When Ni2 Pd3 Ru1 Si3 [Amm2] is calculated with PET-OMat-S (machine-learned potential), the bulk modulus is 187 GPa.
We ran r2SCAN meta-GGA on Ag1 Pd1 V2 [P4/mmm] and found that its bulk modulus is 185 GPa.
When Lu4AuCu2Ga [R-3m] is calculated with DFT (PBEsol), the bulk modulus is 91 GPa.
We ran MACE-MPA-0 (machine-learned potential) on Al3 Cu1 Ni1 Pt1 Zr3 [P-6] and found that its bulk modulus is 130 GPa.
When Cu4 Hf1 Zn1 [F-43m] is calculated with DFT (PBEsol), the bulk modulus is 155 GPa.
When LaMn2 [Fd-3m] is calculated with r2SCAN meta-GGA (remark: not the ground state), the bulk modulus is 40 GPa.
We ran SevenNet-0 (machine-learned potential) on B2 Ga1 Lu1 O6 [R-3] and found that its bulk modulus is 156 GPa.
When Sc4 Se3 Sn1 [Cmmm] (fixed Sc4GeSe3 cell) is calculated with HSE06 hybrid DFT, the bulk modulus is 98 GPa.